DFT results

Q: What does r2SCAN meta-GGA give for PtCuAl4 (No. 123)?
A: The formation energy per atom is -0.59 eV atom⁻¹.

Q: What does r2SCAN meta-GGA give for CaCd(AsO4)(OH) (No. 19)?
A: The formation energy per atom is -1.86 eV atom⁻¹.

Q: What does HSE06 hybrid DFT give for Ba16Sr7PtU8O48 (P-1)?
A: The formation energy per atom is -3.13 eV atom⁻¹.

Q: What does r²SCAN+rVV10 give for lanthanum antimonide (No. 194)?
A: The formation energy per atom is -1.22 eV atom⁻¹.
Measurements on LaSb (NaCl type, Fm-3m) find a formation enthalpy of -70.8 kcal/mol.

Task: estimate the r2SCAN meta-GGA result for LaPd6Sn (Fm-3m).
Answer: formation energy per atom -0.64 eV atom⁻¹

Task: estimate the r2SCAN meta-GGA result for Ba2TiS4 (Pnma).
Answer: formation energy per atom -2.12 eV atom⁻¹

Task: estimate the r²SCAN+rVV10 result for GdFeSc30Te16S32 (No. 25).
Answer: formation energy per atom -1.88 eV atom⁻¹

Q: What does r²SCAN+rVV10 give for Ba2La8Al2Sb2O3 (P4/mmm)?
A: The formation energy per atom is -1.62 eV atom⁻¹.

Task: estimate the rev-vdW-DF2 result for Pt4Br7F9 (No. 6).
Answer: formation energy per atom -0.91 eV atom⁻¹

Q: What does r²SCAN+rVV10 give for KLuO2 (No. 194)?
A: The formation energy per atom is -3.07 eV atom⁻¹.

Task: estimate the r²SCAN+rVV10 result for InVO2F4 (No. 11).
Answer: formation energy per atom -2.69 eV atom⁻¹

Task: estimate the r2SCAN meta-GGA result for Co3Si7 (No. 229).
Answer: formation energy per atom -0.24 eV atom⁻¹

Q: What does r2SCAN meta-GGA give for HfTi2Sn3B2O9N2 (P3)?
A: The formation energy per atom is -2.33 eV atom⁻¹.

Task: estimate the r2SCAN meta-GGA result for Cu2SeS (No. 115).
Answer: formation energy per atom -0.24 eV atom⁻¹

Q: What does r²SCAN+rVV10 give for AgCuGaBS4 (I-4)?
A: The formation energy per atom is -0.53 eV atom⁻¹.

Task: estimate the r2SCAN meta-GGA result for Sr4LaBiSe4 (No. 87).
Answer: formation energy per atom -2.11 eV atom⁻¹

Q: What does r2SCAN meta-GGA give for Lu2HfCO2 (No. 194)?
A: The formation energy per atom is -2.12 eV atom⁻¹.

Task: estimate the r²SCAN+rVV10 result for BaAgSF (No. 129).
Answer: formation energy per atom -2.30 eV atom⁻¹

Q: What does HSE06 hybrid DFT give for Ca5Tc6O24 (No. 5)?
A: The formation energy per atom is -1.93 eV atom⁻¹.

Q: What does r²SCAN+rVV10 give for cristobalite-type BAsO4 (I-4)?
A: The formation energy per atom is -1.86 eV atom⁻¹.

Task: estimate the r²SCAN+rVV10 result for CsY2AsTe2 (No. 164).
Answer: formation energy per atom -1.69 eV atom⁻¹

Q: What does r2SCAN meta-GGA give for Sr4HfGe3O12 (No. 229)?
A: The formation energy per atom is -2.75 eV atom⁻¹.

Task: estimate the vdW-DF3-opt2 result for aluminium sulfide (No. 150).
Answer: formation energy per atom -1.12 eV atom⁻¹
When Al2S3 (P61) is measured, the formation enthalpy is -172.9 kcal/mol, or -1.5 eV/atom (298 K, combustion microbomb calorimetry).

Q: What does r2SCAN meta-GGA give for Li2Zn5As4 (P-42m)?
A: The formation energy per atom is -0.41 eV atom⁻¹.

Task: estimate the r2SCAN meta-GGA result for K3IrO5 (No. 1).
Answer: formation energy per atom -1.31 eV atom⁻¹

Q: What does r²SCAN+U+rVV10 give for Fe5O6 (No. 1)?
A: The formation energy per atom is -1.50 eV atom⁻¹.

Q: What does r²SCAN+rVV10 give for Zr2In5Te2 (I4/mmm)?
A: The formation energy per atom is -0.46 eV atom⁻¹.

Task: estimate the r2SCAN meta-GGA result for Ni9Zn2Ga6Al (No. 148).
Answer: formation energy per atom -0.38 eV atom⁻¹

Task: estimate the r2SCAN meta-GGA result for HfTa3Si2 (No. 65).
Answer: formation energy per atom -0.65 eV atom⁻¹

Task: estimate the r2SCAN meta-GGA result for MnPd5Cd4 (No. 123).
Answer: formation energy per atom -0.47 eV atom⁻¹

Q: What does r²SCAN+rVV10 give for HfZrGe2SbTe (P4/nmm)?
A: The formation energy per atom is -0.74 eV atom⁻¹.

Q: What does HSE06 hybrid DFT give for RbK2Li3Cu3(PO4)3 (P1)?
A: The formation energy per atom is -1.98 eV atom⁻¹.